Simulation summary

| formula | symmetry | system | functional | remark | substitution energy [eV] |
|---|---|---|---|---|---|
| Mo1 N2 W1 | P3m1, no. 156 | substitutional niobium on the tungsten site (Nb(W)) (site 2 of 2), 1/8 substitution | GGA-PBE | - | -1.8 |
| Ag3 Mg1 | I4/mmm, no. 139 | substitutional lithium on the magnesium site (Li(Mg)), 1/8 substitution | DFT-LDA | doubtful: it includes the strain energy of another functional's geometry | 0.2 |